formula, symmetry, method, ΔH_f [eV atom⁻¹]
Sn4Te3Se, P2/c, r2SCAN+rVV10, -0.3